Simulation summary

We ran DD-RSH-CAM on a phosphorus vacancy defect in cubic In8As7P [F-43m] (remark: further charges may be stable) and found that its (+1/0) thermodynamic transition level above the valence band edge is 0.58 eV and its donor ionization energy (+1/0) is 0.00 eV. We ran HSE06 on interstitial H in Be2Si2AsP3 [C2] and found that its (+1/-1) thermodynamic transition level above the valence band edge is 1.16 eV and its (+1/-1) thermodynamic transition level below the conduction band edge is 0.53 eV.